First-principles data

| Compound | Symmetry | Case | Method | Remark | Result |
|---|---|---|---|---|---|
| In₂AlBAs₄ | No. 38 | gallium dopant on a boron site (Ga_B), on 1 of 4 sublattice sites | DFT-PBEsol | - | calculated ε(lowest unoccupied) − ε(highest occupied) 0.000 eV |
| Ni₂Ga₂Al | - | slab cut parallel to the (112̄0) plane, around 8 Å in thickness, indices relative to the ordered structure's axes, outermost Al exchanged for Sn | DFT-PBEsol | - | D(E) averaged from about 0.2 eV below to about 0.2 eV above E_F 0.420 states/eV per atom |
| La2Ni2AsP | P-6m2 | (11-20) surface, 6.1 Å film | DFT (r2SCAN) | - | ionisation energy 3.36 eV |
| CoCrS2Br2 | P21/m | sheet, 1 layer | HSE03 | - | ionisation energy 6.74 eV |
| V₄WRu(110) surface | No. 123 | thickness t = 8.4 Å | DFT-PBEsol | - | WF 4.79 eV |
| Sr₂CdSb₂(010) surface | No. 36 | thickness t = 8.8 Å | DFT-PBEsol | - | ionisation energy 3.01 eV |
| Au2AgZn | R-3m | (11-20) surface, 8.6 Å film | DFT (r2SCAN) | - | WF 4.43 eV |
| Ag₂Sn₃Se₈ | No. 12 | neutral silver vacancy (V_Ag), 26-site supercell | DFT-PBEsol | - | calculated maximum bandgap in the neighbourhood of the Fermi energy 0.212 eV; calculated ε(lowest unoccupied) − ε(highest occupied) 0.000 eV |
| La₃BiSe₂(101̄0) surface | No. 164 | thickness t = 11.4 Å | DFT (LDA) | - | WF 3.28 eV |
| CdAlSbS | R3m | (11-20) surface, 10.6 Å film | rev-vdW-DF2 | - | electron affinity 4.26 eV |
| RbWCl₆ | No. 166 | - | DFT-PBEsol | doubtful: the cells may be in different spin or electronic states, so their differences needn't come from the stated change | D(E) averaged from about 0.4 eV below to about 0.4 eV above E_F 0.870 states/eV per atom |
| Sr₂TeH₂(100) surface | No. 139 | thickness t = 8.2 Å | hybrid DFT (HSE06) | - | electron affinity 1.59 eV |